DFT results

With RPBE, we obtain for Cl substituting for Co at the Σ11 (113)[1-10] symmetric tilt grain boundary in fluorite CoSi2 (1.07 solute atoms per nm²) (remark: not checked against measurements) an E_seg (best site, relative to the matching site in bulk CoSi₂, negative if bound) of -0.64 eV.